Compound; Space group; Case; Method; Remark; Result
YAu2InAl; P4/nmm; -; r²SCAN; -; "R at 589 nm 51.96 %; index of refraction n for 589 nm light 2.453; extinction coefficient at 589 nm 2.916; index of refraction n for 193 nm light 1.050; extinction coefficient at 193 nm 1.905"
CoNi2; C2/m, No. 12; -; PBEsol+DMFT; -; "maximum dynamically screened moment of a d shell in the paramagnetic state 1.081 Bohr magnetons; largest unscreened (instantaneous) d-shell local moment 1.691 Bohr magnetons; mass enhancement m*/m 2.488"
Al6Si5; R-3c, No. 167; at 15 GPa; r²SCAN; -; orientationally averaged effective hole mass (harmonic average) 0.351 m0
Nb3Co2Mo2; R-3m, No. 166; -; BEEF-vdW; -; total magnetic moment per atom 0.48 Bohr magnetons per atom
SnAsS3; C2/m, No. 12; -; LDA; -; CBM effective mass 0.22 m0
Sr2Pt3CdSb4; P-4m2, No. 115; -; LDA; -; density of states within about 0.2 eV of the Fermi energy 0.290 states/eV per atom
Na2H2Te; C2/c; -; AM05; -; formation energy -0.54 eV atom⁻¹
RhNiCu3Al5; P4mm; -1% biaxial strain in the (100) plane; GGA-PBEsol; -; "density of states within about 0.2 eV of the Fermi energy 0.300 states/eV per atom; elastic strain energy 1.155 meV per atom; average in-plane stress (tensile positive) -1.487 GPa"
KHgF3; Pm-3m; -; GGA-PBEsol; -; formation energy -1.94 eV atom⁻¹
MnFe2Pt2Ni5; P4mm, No. 99; -3.6% uniaxial strain along [001]; PET-OMat-S (machine-learned potential); -; volume per atom 12.3 Å³/atom
TaMn4Au; F-43m, No. 216; -; MACE-MPA-0 (machine-learned potential); -; volume per atom 13.1 Å³/atom
FeNi2Ge; Fm-3m; -; LDA; -; "density of states within about 0.2 eV of the Fermi energy 1.050 states/eV per atom; mean Fermi velocity ⟨v_F⟩ 2.771 10⁵ m/s; spin polarisation of the electronic states near the Fermi level -55.15 %; maximum local spin moment 2.466 Bohr magnetons"
ZrNbMn2; I41/amd; no spin; r²SCAN; doubtful: it includes the strain energy of another functional's geometry; total energy relative to the ferromagnetically initialized calculation 9.86 meV per Mn atom
NbMoS4; -; isolated sheet, +1% biaxial strain in its plane; GGA-PBEsol; -; work function φ 6.07 eV
MoMnIr2; P4/mmm; -; PBEsol+SOC; -; total magnetic moment per atom 0.28 Bohr magnetons per atom
Na2BiFeO4; P2/m, No. 10; on the lattice of Na2TlFeO4; GGA-PBEsol; -; total magnetic moment per atom 0.00 Bohr magnetons per atom